{"compound": "Ca-Sn codoped zincblende GaN with 12.5% and 12.5% of the cations replaced, respectively", "system": "stress-free, one quasi-random Ga36Ca6Sn6N48 cell", "method": "DFT (PBEsol)", "remark": "not checked against measurements", "energy relative to the wurtzite phase [meV per formula unit]": 13.7}
{"compound": "an O vacancy in amorphous Ga-Sn oxide (Ga:Sn = 1:1)", "method": "DD-PBE0", "remark": "a learned potential made the glass; not checked against measurements; in r2SCAN it would probably ionise first at most sites; a larger cell would probably lower r2SCAN's barrier at most sites", "standard deviation over sites of the lowest single-hop barrier (charge 0, the vacancy moves) [eV]": 0.93}
{"compound": "α-AlF₃(011̄2) at its sixfold-coordinated site", "system": "ligand transfer F* + SOCl2 → Cl* + SOFCl, which hands Cl to a top Al atom (originally bonded to 6 F), 1.92 nm² cell", "method": "r2SCAN+rVV10", "zero-point correction to the adsorption energy before reaction [eV]": 0.05, "zero-point correction to the reaction energy (from the separated reactants to the separated products) [eV]": 0.00}
{"compound": "amorphous indium zinc oxide with an atomic In:Zn ratio of 5:1", "system": "O atom (neighbours In at 2.08 Å (which has 4 O), In at 2.10 Å (5 O), In at 2.17 Å (6 O); 2.49 Å from the defect) at interstitial H (charge -1; as H on metal; nearest metals In at 1.8 Å, In at 1.9 Å, In at 2.1 Å, Zn at 3.1 Å and In at 3.4 Å)", "method": "DFT (r2SCAN)", "remark": "such values missed their lab check; a learned potential made the glass; the structure isn't a minimum in HSE06; usually not the lowest form at this charge", "quadrupole coupling C_Q of ¹⁷O [MHz]": 5.43, "field-gradient asymmetry η": 0.37}